Simulation summary

## CaLa2SnO6 (R-3, rhombohedral)
DFT-r2SCAN results
square root of the per-axis mean-square displacement (MSD) of Ca at 298 K: 0.074 Å
square root of the per-axis mean-square displacement (MSD) of La at 298 K: 0.090 Å
square root of the per-axis mean-square displacement (MSD) of Sn at 298 K: 0.062 Å
square root of the per-axis mean-square displacement (MSD) of O at 298 K: 0.110 Å